DFT results

- Cd5Mg2STe6 in Cm: PET-OMat-S+D3(BJ) (machine-learned potential) (remark: without LO-TO splitting) top zone-centre optical mode 337 cm-1
- SiN2O7 in P63/m: MACE-MPA-0 (machine-learned potential) (remark: without LO-TO splitting) top zone-centre optical mode 933 cm-1
- Ba2CdO3 in I4/mmm: PBEsol (remark: without LO-TO splitting) top zone-centre optical mode 491 cm-1
- Sr2Si3 in Cmcm: PET-OMat-S (machine-learned potential) (remark: without LO-TO splitting) top zone-centre optical mode 444 cm-1
- BaSeCl in Immm: PBEsol (remark: without LO-TO splitting) top zone-centre optical mode 259 cm-1
- Ir7Cd in Fm-3m: GFN1-xTB (tight binding) (remark: without LO-TO splitting) top zone-centre optical mode 123 cm-1
- Ni6Ag2SnPb11 in Pm: MACE-MPA-0 (machine-learned potential) (remark: without LO-TO splitting) top zone-centre optical mode 144 cm-1
- Y2W in I4/mmm: r²SCAN (remark: without LO-TO splitting) top zone-centre optical mode 179 cm-1
- GdAg2Zn in C2/c: PET-OMat-S (machine-learned potential) (remark: without LO-TO splitting) top zone-centre optical mode 191 cm-1
- Co4PtPd3 in R3m: MACE-MPA-0 (machine-learned potential) (remark: without LO-TO splitting) top zone-centre optical mode 250 cm-1
- C16H6F4N2O2 in P2_1/c: rVV10 (remark: without LO-TO splitting) top zone-centre optical mode 3327 cm-1
- C5H5BrClN in Pca2_1, 0.5 GPa: rVV10 (remark: without LO-TO splitting) top zone-centre optical mode 3154 cm-1
- C10H10Cl2HgN6O2 in P-1, 6 GPa: r2SCAN+D3(BJ) (remark: without LO-TO splitting) top zone-centre optical mode 3510 cm-1
- BaPAs in P2_1/m: PET-MAD-S 1.6 (machine-learned potential) (remark: without LO-TO splitting) top zone-centre optical mode 375 cm-1
- HfAl2F8 in C2/m: PBEsol (remark: without LO-TO splitting) top zone-centre optical mode 617 cm-1
- Sr2GaNbO6 in I4/m: PBEsol (remark: without LO-TO splitting) top zone-centre optical mode 817 cm-1